CdBeGe2As4 in I-4 | PET-MAD-S 1.6 (machine-learned potential) | mean atomic volume: 22.5 Å^3/atom
Sr3Si5 in P31m, neutral interstitial H, supercell of 24 atoms | DFT (r2SCAN) | maximum atomic displacement in the host lattice: 0.073 Å